First-principles data

tetragonal CaTiRh (space group P4/nmm)
functional: DFT (r2SCAN)
Ti 3d electron count per atom (filled states): 2.9
band center ε_3d − EF of occupied Ti states: -2.15 eV
Rh 4d electron count per atom (filled states): 8.5
band center ε_4d − EF of occupied Rh states: -3.01 eV

monoclinic Tl₃CaPu₂S₆ (space group C2/m)
functional: r²SCAN+rVV10
S 3p electron count per atom (filled states): 4.6
mean energy of the filled sulfur 3p states measured from the valence band edge: -2.68 eV